Simulation summary

(100) silicon with a 2×1 dimer reconstruction and every dimer atom singly Cl-terminated, etch step (*Ge)2(*SiCl)SiCl + HCl(g) → (*Ge)(*SiCl)SiCl2 + *GeH (HCl breaking the Si-Ge back bond; Ge in place of two of the site's Si neighbours), lateral cell size: 1.18 nm²; r²SCAN+rVV10; zero-point contribution to the activation barrier measured from the adsorbed reactant: -0.05 eV; ZPE correction to the transition-state energy relative to the separated reactants: -0.03 eV; ZPE correction to the reactant adsorption energy: 0.02 eV; ZPE correction to the reaction energy (separated reactants → product): 0.05 eV